Computed values

CdHgZn2S4 (space group P3m1, #156); PET-OMat-S (machine-learned potential) (remark: without LO-TO splitting); highest Γ-point phonon frequency 315 cm^-1
ordered InAs0.4Sb0.6 (space group R3m, #160); PET-OMat-S (machine-learned potential) (remark: without LO-TO splitting); highest Γ-point phonon frequency 199 cm^-1